{"formula": "the reaction CH3CH2CH2CH3* → CH3CH2CH2CH2* + H* on Ru(10-11)", "xc": "harmonic transition-state theory on rev-vdW-DF2", "remark": "this method missed its lab check on barriers", "base-10 logarithm of the forward reaction rate constant in s⁻¹ at 200 °C": 7.7, "base-10 logarithm of the forward reaction rate constant in s⁻¹ at 300 °C": 8.5, "base-10 logarithm of the forward reaction rate constant in s⁻¹ at 400 °C": 9.0, "log10 of the reverse rate constant in s⁻¹ at 300 °C, per site at unit coverages": 3.8, "log10 γ at 300 °C, γ = reaction probability per gas-surface collision": -2.2}